Simulation summary

Within HSE06 hybrid DFT, interstitial H near the interfaces of the HfO2/SiO2 stack on Si(001) (d = 1.4 Å into a-SiO2 from interface #1, Si(001) (upper face)/SiO2, CN = 2 (to Si) for q = +1, CN = 1 (to Si) for q = -1) (remark: one site in one model; its rebonding leaves an atom further out short of a bond; this method missed its lab check) is found to have an isotropic Si-29 hyperfine coupling of the atom with the most spin (charge state 0) of -257.2 MHz.
a Si vacancy with added H near the interface of pseudomorphic Si0.5Ge0.5 on Si(001) (3.4 angstroms inside the silicon from interface 1) was studied in HSE06 hybrid DFT (remark: one site in one model; this method missed its lab check), where its isotropic Si-29 hyperfine coupling of the atom with the most spin (charge state -2) equals -499.8 MHz.
Within HSE06+D3(BJ), an O vacancy near the interface of amorphous SiO2 on one-layer MoS2 (distance to interface 1 = 5.1 Å, in a-SiO2, Si coordination number 2) (remark: one site in one model; this method missed its lab check) is found to have an isotropic Si-29 hyperfine coupling of the atom with the most spin (charge state +1) of -992.0 MHz.
Within HSE06 hybrid DFT, V_Si close to the interface between pseudomorphic Ge and Si(001) (d = 2.1 Å into Si from interface 1, 4 bonded Si neighbours) (remark: one site in one model; the defect moves or rebonds away from this site; this method missed its lab check) is found to have an isotropic Si-29 hyperfine coupling of the atom with the most spin (charge state -1) of -354.1 MHz.